| formula | symmetry | system | theory | remark | energy of formation [eV per atom] |
|---|---|---|---|---|---|
| CoS3Sn | R3c, no. 161 | FM spin arrangement | rSCAN | doubtful: it includes the strain energy of another functional's geometry | -0.42 |
| As4BIn5P2 | P1, no. 1 | - | DFT-PBE | - | -0.06 |